B3LYP-D4/C-PCM with no outer waters run on [VO2F2(OH)]²⁻ anion in water, TBP geometry, singlet finished: shortest bonded V–F distance = 1.902 Å, maximum bond length r_max(V–F) = 1.932 Å, V–O(oxido) bond length = 1.641 Å, V–O(hydroxo) bond length = 1.929 Å
B3LYP-D4/C-PCM with no outer waters run on VF3(H2O)3⁻ (aq), S = 3/2 state in an octahedral environment finished: shortest bonded V–F distance = 2.041 Å, maximum bond length r_max(V–F) = 2.069 Å, shortest V–Ow bond distance = 2.233 Å, longest V–O(aqua) distance = 2.259 Å
B3LYP-D4/C-PCM with no outer waters run on [VF3(OH)(H2O)2](aq), distorted Oh, 2S+1 = 2 finished: shortest bonded V–F distance = 1.787 Å, maximum bond length r_max(V–F) = 1.806 Å, V–O(hydroxo) bond length = 1.800 Å, shortest V–Ow bond distance = 2.154 Å, longest V–O(aqua) distance = 2.220 Å